Calculated properties

| formula | space group | method | lowest zone-center optical phonon frequency (negative if imaginary) [cm⁻¹] |
|---|---|---|---|
| Cu2NdGe2 | I4/mmm, no. 139 | HSE | 70.28 |